First-principles data

r2SCAN+rVV10 run on hydroxylated monoclinic HfO2(-111), with 2.3 terminal OH and 2.3 bridging OH per nm², reaction O-TaCl4* + H2O → O-TaCl3(OH)* + HCl (co-reactant's ligand exchange; following O-H* + TaCl5 → O-TaCl4* + HCl; the grafted Ta is bonded to two O of the surface), 1.31 nm² cell (remark: not checked against measurements; the reference surface relaxed to a lower form; the surface rearranged as it relaxed) finished: net energy change from isolated reactants to isolated products = 0.11 eV, E(separated products) − E(separated reactants) at the best site found = -0.27 eV